Computed values

| crystal | symmetry | system | method | result | measured |
|---|---|---|---|---|---|
| V2Al2C | R-3m | - | DFT-r2SCAN | magnetic moment 0.0 μB per atom | - |
| Zn4Si | R-3m | no spin | DFT-r2SCAN | formation energy 0.1 eV per atom | - |
| TiReAl2 | Fm-3m | - | DFT-r2SCAN | density 8.09 g/cm³; cohesive energy 5.10 eV/atom; states at Fermi level 0.544 per eV per atom | - |
| InCo4Sc | F-43m | - | revTPSS | calculated band gap 0.0 eV | - |
| MoV2Bi2Cs2O12 | Cc | (3 1 -2)-oriented surface | DFT-r2SCAN | surface energy 0.3 J/m² | - |
| GaHg2Ag2AsSe6 | Cm | - | BEEF-vdW | density 6.00 g/cm³; energy above competing phases 29 meV/atom | - |
| Pt3Os9CaSr2Sb36 | P-3 | - | DFT-r2SCAN | density 9.22 g/cm³; energy above competing phases 0 meV/atom; cohesive energy 4.00 eV/atom | - |
| W3SiC | Cmcm | - | DFT-r2SCAN | density 15.11 g/cm³; energy above competing phases 209 meV/atom; cohesive energy 7.19 eV/atom; states at Fermi level 0.57 per eV per atom | - |
| Ir2Rh4Pt3Ni3O18 | P3 | - | HSE06, on the structure from r2SCAN+U, of the electrons alone, at long wavelengths | refractive index 2.929; birefringence 0.060 | - |
| ZnNiMg2GeSi | Pmm2 | (0 1 0)-oriented surface, no spin | DFT-r2SCAN | work function 3.8 eV | - |
| iron vanadate-IV | - | - | derived from Berry phases for the Born charges (r2SCAN+U) | largest principal Born charge of V 7.67 e | - |
| Ca2Cu9Zn8 | R-3m | (12-32) surface | DFT-r2SCAN | surface energy 1.3 J/m² | - |
| Cu13Mg3Co4Pt3Rh3O26 | R3 | temperature: 300, grain: 50 | Boltzmann equation in PET-MAD, on a structure that the potential relaxed and DFT didn't | mean lattice thermal conductivity in grains of 50 nm at 300 K by the Boltzmann equation in a learned potential 4.44 W/(m K) | - |
| Be4MgBa | P6/mmm | spin-orbit: if heavy | DFT-r2SCAN | logarithmic mean energy of the phonons that couple in r2SCAN, with any correction for spin-orbit coupling 16.5 meV; London penetration depth without defects in r2SCAN, with any correction for spin-orbit coupling 57 nm; coherence length without defects in r2SCAN, with any correction for spin-orbit coupling 263 nm; spread of the superconducting gap over the Fermi surface in r2SCAN, with any correction for spin-orbit coupling 70 %; product of λ and the phonons' mean square energy in r2SCAN, with any correction for spin-orbit coupling 516 meV²; depairing current density without defects 12 MA/cm² | - |
| Mg5SiO4 | R-3m | - | DFT-r2SCAN | shear modulus 103 GPa; Young's modulus 247 GPa | - |
| tetraindium triselenide | Pnma | - | DFT-HSE06 | calculated least direct gap 1.32 eV; calculated band gap with spin-orbit coupling 1.24 eV | In4Se3 (Pnnm): band gap = 0.65 eV (approximate); In4Se3 (orthorhombic, Pnnm): band gap = 0.64 eV (direct) |
| Cd2MgSb6 | I4122 | temperature: 600, bands: hse06, carriers: holes, doping: 19 | AMSET without the carriers' screening of phonons (r2SCAN's bands fitted to HSE06's, with spin-orbit coupling) | Seebeck coefficient with 10¹⁹ holes per cm³ at 600 K by AMSET 438 μV/K; peak power factor with holes at 600 K by AMSET 35.8 μW/(cm K²); peak power factor with holes at 600 K by AMSET along the best axis 39.9 μW/(cm K²); ratio of the best axis's peak power factor with holes at 600 K by AMSET to the worst axis's at that doping 1.5; peak figure of merit with holes at 600 K for an assumed lattice 1.08 | - |
| Zn2NF | I-42d | temperature: 300 | Boltzmann equation in PET-MAD, on a structure that the potential relaxed and DFT didn't | mean width of the phonons, as a share of their frequency, at 300 K by the Boltzmann equation in a learned potential 23.40 % | - |
| La2Ba3Ge2Se4 | P63/mmc | - | r2SCAN+rVV10 | density 5.62 g/cm³; energy above competing phases 35 meV/atom; cohesive energy 5.01 eV/atom; states at Fermi level 0.19 per eV per atom | - |
| CaMnC2O6 | P-3 | - | r2SCAN+U | density 2.84 g/cm³; energy above competing phases 101 meV/atom | CaMnC2O6 (kutnohorite, R-3): density = 3.12 g/cm³ |
| OsBa2O6 | Fm-3m | - | DFT-r2SCAN | density 6.73 g/cm³; energy above competing phases 42 meV/atom; cohesive energy 5.33 eV/atom | - |
| Hf3V4N8 | P63/mmc | - | DFT-HSE06 | calculated least direct gap 0.68 eV | - |
| BeHfB | P-6m2 | - | DFT-r2SCAN | bulk modulus 188 GPa | - |
| CsLiGaF5 | C2/c | - | r2SCAN+rVV10 | formation energy -3.1 eV per atom | - |